Calculated properties

[HSE] Er4Co4B3C (space group Fmmm): magnetic moment = 1.4 μB per atom
[GGA-PBEsol] Co2Pt2Ni3 (space group R3m): magnetic moment = 0.8 μB per atom
[GAM] (110) tetragonal FeCo2Al3 surface (space group P4/mmm), slab thickness = 8.0 Å: magnetic moment = 0.5 μB per atom
[GGA-PBEsol] tetragonal CeTiGe (space group P4/nmm): magnetic moment = 0.0 μB per atom
[r²SCAN] hexagonal CrPdAs (space group P-62m): magnetic moment = 1.1 μB per atom
[HSE12s] rhombohedral Cr2AlC (space group R-3m): magnetic moment = 1.4 μB per atom
[MVS] HfNbMn2 (space group P4/mmm), (110) surface, 8.7 Å film: magnetic moment = 0.8 μB per atom
[GGA-PBEsol] Co3PtNi2, slab model of the (100) surface, about 11 Å thick, orientation given in the ordered crystal's axes, with iron in place of the outermost nickel: magnetic moment = 1.4 μB per atom